DFT results

We ran DFT-HSE06 on AuAg3 (P-6m2) and found that its mean atomic volume is 18 Å3/atom.